interstitial H near the interface of amorphous HfO2 on amorphous In3GaZn2O8, 1.7 Å into the amorphous HfO2 from interface 1, bonded to 1 O at charge +1, bonded to 1 In + 1 Zn at charge -1 by TASK (remark: one site in one model; shallow levels aren't counted; its depth differs with its charge) -> stable charge with the Fermi level at the VBM of amorphous In3GaZn2O8 1 e, stable charge with the Fermi level at the CBM of amorphous In3GaZn2O8 -1 e